First-principles data

Ag2Al2Te3Se (space group C2) was studied in r²SCAN+rVV10, where its 11 component of the elastic stiffness tensor in Voigt notation equals 73.6 GPa, its 12 component of the elastic stiffness tensor in Voigt notation equals 44.7 GPa, its 13 component of the elastic stiffness tensor in Voigt notation equals 36.8 GPa, its 22 component of the elastic stiffness tensor in Voigt notation equals 68.8 GPa, its 23 component of the elastic stiffness tensor in Voigt notation equals 45.0 GPa and its 33 component of the elastic stiffness tensor in Voigt notation equals 73.4 GPa. BaCu2Ga2Al (space group Cmcm) was studied in r2SCAN, where its 11 component of the elastic stiffness tensor in Voigt notation equals 137 GPa, its 12 component of the elastic stiffness tensor in Voigt notation equals 43.6 GPa, its 13 component of the elastic stiffness tensor in Voigt notation equals 41.7 GPa, its 22 component of the elastic stiffness tensor in Voigt notation equals 135 GPa, its 23 component of the elastic stiffness tensor in Voigt notation equals 50.6 GPa and its 33 component of the elastic stiffness tensor in Voigt notation equals 149 GPa.